Simulation summary

According to r²SCAN, an O atom (bonded to 1 In, 1 Ga and 1 Zn; 2.74 Å from the defect) at interstitial H (charge +1; as a hydroxyl; nearest metals Zn at 2.5 Å, Ga at 2.5 Å, In at 2.6 Å, Ga at 2.7 Å and In at 2.8 Å) in amorphous In-Ga-Zn oxide (In:Ga:Zn = 2:1:1) (remark: not checked against measurements; a learned potential made the glass; without the cell's charged background, about 0.2 eV higher per unit of positive charge; with the core hole its sign may differ) has an initial-state O 1s core-level shift (CLS) from the mean O binding energy in the defect-free film of 0.17 eV and an initial-state oxygen 1s core-electron binding energy minus that of the same atom without the defect of 0.03 eV. According to r²SCAN, an O atom (bonded to 1 In and 3 Zn; 3.79 Å from the defect) at an O vacancy (charge +2; the missing O was bonded to 2 In and 2 Zn; nearest metals In at 1.6 Å, Zn at 2.8 Å, In at 2.8 Å, Zn at 3.2 Å and Zn at 3.2 Å) in amorphous oxide of In and Zn in the atomic ratio 1:3 (remark: not checked against measurements; a learned potential made the glass; includes a lasting rearrangement of the glass; without the cell's charged background, about 0.2 eV higher per unit of positive charge; with the core hole its sign may differ) has an initial-state O 1s core-level shift (CLS) from the mean O binding energy in the defect-free film of 0.26 eV and an initial-state oxygen 1s core-electron binding energy minus that of the same atom without the defect of 0.19 eV. According to r²SCAN, an O atom (bonded to 1 In, 1 Ga and 1 Zn; 3.63 Å from the defect) at interstitial H (charge -1; as H on metal; nearest metals Ga at 1.7 Å, Zn at 1.8 Å, Ga at 2.5 Å, In at 2.9 Å and In at 3.2 Å) in a-InGaZnO4 (cooling rate 3 K/ps) (remark: not checked against measurements; a learned potential made the glass; usually not the lowest form at this charge; without the cell's charged background, about 0.2 eV higher per unit of positive charge; with the core hole its sign may differ) has an initial-state O 1s core-level shift (CLS) from the mean O binding energy in the defect-free film of -0.41 eV and an initial-state oxygen 1s core-electron binding energy minus that of the same atom without the defect of -0.05 eV. At the r²SCAN level, an O atom (bonded to 2 In and 1 Ga; 3.38 Å from the defect) at an O vacancy holding one H (charge +1; as H on metal; the missing O was bonded to 2 In and 1 Ga; nearest metals Ga at 1.8 Å, In at 2.6 Å, In at 2.6 Å, Ga at 2.9 Å and In at 3.6 Å) in amorphous oxide of In and Ga in the atomic ratio 3:1 (remark: not checked against measurements; a learned potential made the glass; without the cell's charged background, about 0.2 eV higher per unit of positive charge; with the core hole its sign may differ) shows an initial-state O 1s core-level shift (CLS) from the mean O binding energy in the defect-free film of 0.20 eV and an initial-state oxygen 1s core-electron binding energy minus that of the same atom without the defect of 0.00 eV. At the r²SCAN level, an O atom (bonded to 1 In, 1 Ga and 1 Zn; 2.85 Å from the defect) at an O vacancy holding two H (charge +2; as one H on metal and a hydroxyl; the missing O was bonded to 1 In, 2 Ga and 1 Zn; nearest metals Ga at 1.7 Å, Ga at 2.2 Å, In at 2.4 Å, Zn at 2.5 Å and Zn at 3.6 Å) in a-InGaZnO (In:Ga:Zn = 1:2:1) (remark: not checked against measurements; a learned potential made the glass; without the cell's charged background, about 0.2 eV higher per unit of positive charge; with the core hole its sign may differ) shows an initial-state O 1s core-level shift (CLS) from the mean O binding energy in the defect-free film of -0.27 eV and an initial-state oxygen 1s core-electron binding energy minus that of the same atom without the defect of -0.05 eV. According to r²SCAN, an O atom (bonded to 4 In; 3.24 Å from the defect) at an O vacancy holding one H (charge +1; as H on metal; the missing O was bonded to 3 In; nearest metals In at 1.9 Å, In at 2.0 Å, In at 2.9 Å, In at 3.6 Å and In at 3.7 Å) in amorphous In2O3 (remark: not checked against measurements; a learned potential made the glass; without the cell's charged background, about 0.2 eV higher per unit of positive charge; with the core hole its sign may differ) has an initial-state O 1s core-level shift (CLS) from the mean O binding energy in the defect-free film of -0.07 eV and an initial-state oxygen 1s core-electron binding energy minus that of the same atom without the defect of 0.11 eV. At the r²SCAN level, an O atom (bonded to 3 In and 2 Zn; to 3 In and 1 Zn without the defect; 3.17 Å from the defect) at an O vacancy holding one H (charge -1; as H on metal; the missing O was bonded to 1 In and 2 Zn; nearest metals Zn at 1.9 Å, Zn at 1.9 Å, In at 2.5 Å, Zn at 3.0 Å and Ga at 3.1 Å) in amorphous In-Ga-Zn oxide (In:Ga:Zn = 1:1:4) (remark: not checked against measurements; a learned potential made the glass; metals trap two of the electrons, and in HSE06 such forms are almost never as stable as charge +1; includes a lasting rearrangement of the glass; without the cell's charged background, about 0.2 eV higher per unit of positive charge; with the core hole its sign may differ) shows an initial-state O 1s core-level shift (CLS) from the mean O binding energy in the defect-free film of -0.13 eV and an initial-state oxygen 1s core-electron binding energy minus that of the same atom without the defect of -0.19 eV. At the r²SCAN level, an O atom (bonded to 1 In, 1 Ga and 1 Zn; 2.98 Å from the defect) at an O vacancy (charge 0; the missing O was bonded to 2 In and 1 Ga; nearest metals Ga at 1.5 Å, In at 1.8 Å, In at 2.5 Å, Ga at 3.4 Å and Zn at 3.5 Å) in amorphous In-Ga-Zn oxide (In:Ga:Zn = 3:1:2) (remark: not checked against measurements; a learned potential made the glass; with the core hole its sign may differ) shows an initial-state O 1s core-level shift (CLS) from the mean O binding energy in the defect-free film of 0.07 eV and an initial-state oxygen 1s core-electron binding energy minus that of the same atom without the defect of -0.16 eV. At the r²SCAN level, an O atom (bonded to 3 In and 1 Zn; 3.23 Å from the defect) at interstitial H (charge -1; as H on metal; nearest metals In at 1.8 Å, Zn at 1.9 Å, In at 2.7 Å, Zn at 2.8 Å and Zn at 3.6 Å) in a-InGaZnO (In:Ga:Zn = 5:1:3) (remark: not checked against measurements; a learned potential made the glass; usually not the lowest form at this charge; without the cell's charged background, about 0.2 eV higher per unit of positive charge; with the core hole its sign may differ) shows an initial-state O 1s core-level shift (CLS) from the mean O binding energy in the defect-free film of -0.12 eV and an initial-state oxygen 1s core-electron binding energy minus that of the same atom without the defect of -0.19 eV. At the r²SCAN level, an O atom (bonded to 1 In, 1 Ga and 1 Zn; 3.17 Å from the defect) at an O vacancy (charge 0; the missing O was bonded to 1 In, 1 Ga and 1 Zn; nearest metals In at 1.4 Å, Zn at 1.9 Å, Zn at 2.7 Å, Ga at 3.1 Å and In at 3.4 Å) in amorphous In-Ga-Zn oxide (In:Ga:Zn = 4:2:3) (remark: not checked against measurements; a learned potential made the glass; with the core hole its sign may differ) shows an initial-state O 1s core-level shift (CLS) from the mean O binding energy in the defect-free film of -0.33 eV and an initial-state oxygen 1s core-electron binding energy minus that of the same atom without the defect of -0.21 eV. At the r²SCAN level, an O atom (bonded to 1 Ga and 2 Zn; 3.71 Å from the defect) at an O vacancy holding one H (charge -1; as H on metal; the missing O was bonded to 2 In and 2 Zn; nearest metals In at 1.7 Å, Zn at 1.9 Å, Zn at 2.0 Å, Zn at 2.6 Å and Zn at 3.3 Å) in a-InGaZnO (In:Ga:Zn = 1:1:2) (remark: not checked against measurements; a learned potential made the glass; it may ionize in a larger cell; metals trap two of the electrons, and in HSE06 such forms are almost never as stable as charge +1; includes a lasting rearrangement of the glass; without the cell's charged background, about 0.2 eV higher per unit of positive charge; with the core hole its sign may differ) shows an initial-state O 1s core-level shift (CLS) from the mean O binding energy in the defect-free film of -0.61 eV and an initial-state oxygen 1s core-electron binding energy minus that of the same atom without the defect of 0.05 eV. At the r²SCAN level, an O atom (bonded to 3 In and 1 Zn; 2.62 Å from the defect) at an O vacancy (charge 0; the missing O was bonded to 3 In and 1 Zn; nearest metals Zn at 1.9 Å, In at 2.0 Å, In at 2.1 Å, In at 2.3 Å and In at 3.7 Å) in a-InGaZnO (In:Ga:Zn = 4:1:1) (remark: not checked against measurements; a learned potential made the glass; it may ionize in a larger cell; with the core hole its sign may differ) shows an initial-state O 1s core-level shift (CLS) from the mean O binding energy in the defect-free film of 0.13 eV and an initial-state oxygen 1s core-electron binding energy minus that of the same atom without the defect of 0.31 eV. According to r²SCAN, an O atom (bonded to 2 In, 1 Ga and 1 Zn; 2.84 Å from the defect) at an O vacancy (charge +2; the missing O was bonded to 2 In and 1 Zn; nearest metals In at 2.3 Å, In at 2.6 Å, Zn at 2.8 Å, Ga at 2.9 Å and Ga at 3.4 Å) in a-InGaZnO (In:Ga:Zn = 3:2:1) (remark: not checked against measurements; a learned potential made the glass; without the cell's charged background, about 0.2 eV higher per unit of positive charge; with the core hole its sign may differ) has an initial-state O 1s core-level shift (CLS) from the mean O binding energy in the defect-free film of 1.12 eV and an initial-state oxygen 1s core-electron binding energy minus that of the same atom without the defect of 0.15 eV. At the r²SCAN level, an O atom (bonded to 1 In and 3 Zn; 2.52 Å from the defect) at an O vacancy holding two H (charge 0; as two H on metals; the missing O was bonded to 2 In and 2 Zn; nearest metals Zn at 1.9 Å, In at 2.1 Å, In at 2.2 Å, Zn at 3.0 Å and Zn at 3.3 Å) in amorphous oxide of In and Zn in the atomic ratio 1:2 (remark: not checked against measurements; a learned potential made the glass; with the core hole its sign may differ) shows an initial-state O 1s core-level shift (CLS) from the mean O binding energy in the defect-free film of 0.02 eV and an initial-state oxygen 1s core-electron binding energy minus that of the same atom without the defect of 0.20 eV. At the r²SCAN level, an O atom (bonded to 3 In and 1 Zn; 3.14 Å from the defect) at an O vacancy (charge 0; the missing O was bonded to 2 In and 2 Zn; nearest metals Zn at 1.7 Å, In at 1.8 Å, In at 2.0 Å, Zn at 2.4 Å and Zn at 3.1 Å) in a-InGaZnO (In:Ga:Zn = 5:1:6) (remark: not checked against measurements; a learned potential made the glass; with the core hole its sign may differ) shows an initial-state O 1s core-level shift (CLS) from the mean O binding energy in the defect-free film of 0.10 eV and an initial-state oxygen 1s core-electron binding energy minus that of the same atom without the defect of -0.15 eV. According to r²SCAN, an O atom (bonded to 2 In and 1 Zn; 3.43 Å from the defect) at interstitial H (charge -1; as a hydroxyl; nearest metals In at 2.6 Å, In at 2.6 Å, Zn at 2.7 Å, Zn at 2.8 Å and Zn at 3.0 Å) in a-InGaZnO (In:Ga:Zn = 2:1:2) (remark: not checked against measurements; a learned potential made the glass; it may ionize in a larger cell; metals trap two of the electrons, and in HSE06 such forms are almost never as stable as charge +1; includes a lasting rearrangement of the glass; without the cell's charged background, about 0.2 eV higher per unit of positive charge; with the core hole its sign may differ) has an initial-state O 1s core-level shift (CLS) from the mean O binding energy in the defect-free film of -0.27 eV and an initial-state oxygen 1s core-electron binding energy minus that of the same atom without the defect of 0.11 eV. At the r²SCAN level, an O atom (bonded to 4 Ga; to 3 Ga without the defect; 2.13 Å from the defect) at an O vacancy (charge +2; the missing O was bonded to 3 Ga; nearest metals Ga at 1.8 Å, Ga at 2.2 Å, Ga at 2.4 Å, Ga at 2.4 Å and Ga at 3.2 Å) in Ga2O3 with an amorphous structure (remark: not checked against measurements; a learned potential made the glass; includes a lasting rearrangement of the glass; without the cell's charged background, about 0.2 eV higher per unit of positive charge; with the core hole its sign may differ) shows an initial-state O 1s core-level shift (CLS) from the mean O binding energy in the defect-free film of 0.62 eV and an initial-state oxygen 1s core-electron binding energy minus that of the same atom without the defect of 0.55 eV. According to r²SCAN, an O atom (bonded to 2 In and 2 Zn; 3.22 Å from the defect) at an O vacancy (charge 0; the missing O was bonded to 1 In and 3 Zn; nearest metals Zn at 1.5 Å, Zn at 1.7 Å, Zn at 1.7 Å, Zn at 2.7 Å and In at 3.0 Å) in amorphous oxide of In and Zn in the atomic ratio 1:1 (remark: not checked against measurements; a learned potential made the glass; it may ionize in a larger cell; includes a lasting rearrangement of the glass; with the core hole its sign may differ) has an initial-state O 1s core-level shift (CLS) from the mean O binding energy in the defect-free film of 0.19 eV and an initial-state oxygen 1s core-electron binding energy minus that of the same atom without the defect of 0.03 eV. According to r²SCAN, an O atom (bonded to 2 Ga and 1 Zn; 2.65 Å from the defect) at an O vacancy (charge 0; the missing O was bonded to 1 Ga and 2 Zn; nearest metals Ga at 1.4 Å, Zn at 1.6 Å, Zn at 2.2 Å, Ga at 3.1 Å and Ga at 3.5 Å) in amorphous oxide of Ga and Zn in the atomic ratio 1:1 (remark: not checked against measurements; a learned potential made the glass; with the core hole its sign may differ) has an initial-state O 1s core-level shift (CLS) from the mean O binding energy in the defect-free film of -0.72 eV and an initial-state oxygen 1s core-electron binding energy minus that of the same atom without the defect of 0.03 eV. At the r²SCAN level, an O atom (bonded to 1 Ga and 3 Zn; 3.95 Å from the defect) at interstitial H (charge +1; as a hydroxyl; nearest metals Zn at 2.4 Å, Zn at 2.5 Å, Zn at 2.7 Å, Ga at 2.9 Å and In at 2.9 Å) in amorphous In-Ga-Zn oxide (In:Ga:Zn = 1:3:6) (remark: not checked against measurements; a learned potential made the glass; without the cell's charged background, about 0.2 eV higher per unit of positive charge; with the core hole its sign may differ) shows an initial-state O 1s core-level shift (CLS) from the mean O binding energy in the defect-free film of 0.26 eV and an initial-state oxygen 1s core-electron binding energy minus that of the same atom without the defect of 0.07 eV. According to r²SCAN, an O atom (bonded to 3 Zn; 3.74 Å from the defect) at an O vacancy (charge +2; the missing O was bonded to 4 Zn; nearest metals Zn at 2.3 Å, Zn at 2.7 Å, Zn at 2.8 Å, Zn at 3.4 Å and Zn at 3.7 Å) in amorphous oxide of Ga and Zn in the atomic ratio 1:5 (remark: not checked against measurements; a learned potential made the glass; without the cell's charged background, about 0.2 eV higher per unit of positive charge; with the core hole its sign may differ) has an initial-state O 1s core-level shift (CLS) from the mean O binding energy in the defect-free film of -0.58 eV and an initial-state oxygen 1s core-electron binding energy minus that of the same atom without the defect of 0.36 eV. According to r²SCAN, an O atom (bonded to 2 Ga and 1 Zn; 3.12 Å from the defect) at an O vacancy (charge 0; the missing O was bonded to 1 In, 1 Ga and 1 Zn; nearest metals Zn at 1.5 Å, Ga at 1.6 Å, In at 2.5 Å, Ga at 3.1 Å and Ga at 3.1 Å) in a-InGaZnO (In:Ga:Zn = 1:3:2) (remark: not checked against measurements; a learned potential made the glass; with the core hole its sign may differ) has an initial-state O 1s core-level shift (CLS) from the mean O binding energy in the defect-free film of -0.21 eV and an initial-state oxygen 1s core-electron binding energy minus that of the same atom without the defect of 0.06 eV. At the r²SCAN level, an O atom (bonded to 2 In and 2 Ga; 2.74 Å from the defect) at interstitial H (charge +1; as a hydroxyl; nearest metals Ga at 2.4 Å, In at 2.6 Å, In at 2.9 Å, Zn at 3.0 Å and Ga at 3.1 Å) in amorphous In-Ga-Zn oxide (In:Ga:Zn = 2:3:1) (remark: not checked against measurements; a learned potential made the glass; includes a lasting rearrangement of the glass; without the cell's charged background, about 0.2 eV higher per unit of positive charge; with the core hole its sign may differ) shows an initial-state O 1s core-level shift (CLS) from the mean O binding energy in the defect-free film of 0.30 eV and an initial-state oxygen 1s core-electron binding energy minus that of the same atom without the defect of -0.01 eV. According to r²SCAN, an O atom (bonded to 1 In and 2 Ga; 2.93 Å from the defect) at interstitial H (charge -1; as a hydroxyl; nearest metals Ga at 2.4 Å, Ga at 2.4 Å, Ga at 2.5 Å, In at 2.7 Å and In at 2.9 Å) in a-InGaZnO (In:Ga:Zn = 1:4:1) (remark: not checked against measurements; a learned potential made the glass; metals trap two of the electrons, and in HSE06 such forms are almost never as stable as charge +1; includes a lasting rearrangement of the glass; without the cell's charged background, about 0.2 eV higher per unit of positive charge; with the core hole its sign may differ) has an initial-state O 1s core-level shift (CLS) from the mean O binding energy in the defect-free film of -0.04 eV and an initial-state oxygen 1s core-electron binding energy minus that of the same atom without the defect of -0.07 eV.